{"compound": "Ti10Ga6C", "space_group": "P-31m", "system": "germanium-on-gallium substitution (Ge(Ga)), sublattice concentration 1/18", "method": "PBEsol", "substitution energy E_sub [eV]": -0.8}